Formula, Space group, Case, Theory, Remark, Ionization potential [eV], measured
Hg1 K4 P2(11-20) surface, R-3m, 8.4 Å slab, HSE06@PBE, -, 3.15, -
LiCuO, I4/mmm, "(110) surface, 12.0 Å film", PBE, -, 3.94, -
AlNbO4, Pbcn, "(010) surface, 11.3 Å film", PBE, -, 6.79, -
Bi2Sb2STe5, Pm, "sheet, 1 layer", LDA, doubtful, 5.57, -
P1 S3 Sn1, R-3, "freestanding sheet, 2-layer slab", PBEsol, -, 5.73, -
Ge2 N2 O1(110) surface, Cmc21, 19.7 Å slab, PBEsol, -, 6.62, -
CdSb, Pbca, "(010) surface, 12.4 Å film", HSE06, -, 4.77, -
WMoO6, Pm, "sheet, 2 layers", HSE06@PBE, doubtful, 8.77, -
zinc-blende SiGe, F-43m, "(110) surface, 7.9 Å film, hydrogen-capped", HSEsol, -, 5.00, -
Cd1 Hg1 Te2, -, "(11-20)-oriented film, t_film ≈ 7 Å, surface ∥ parent {110}_cubic, outermost Te → S", HSE06@PBE, -, 6.03, -
Ge1 O4 Ti1(100) surface, Pmn21, 5.8 Å slab, PBE, -, 7.92, -
Bi2 Te3, R-3m, "freestanding sheet, 2-layer slab", HSE06, -, 5.22, Bi2 Te3 (R-3m): ionisation energy 5.3 eV (photoemission threshold)
As1 I1 Mg2(11-20) surface, R3m, 6.6 Å slab, LDA, doubtful: the cell's symmetry or starting geometry may have kept it from a lower structure, 5.11, -
S1 Se1 Zn2(11-20) surface, P3m1, 5.8 Å slab, HSE06@PBE, -, 6.78, -
Ag1 K1 O4 Y2(010) surface, C2/m, 8.6 Å slab, PBEsol, -, 4.32, -
cubic diamond (C), -, "(111) surface plane, 4.1 Å film with H-terminated surfaces", PBEsol+D3, -, 4.02, -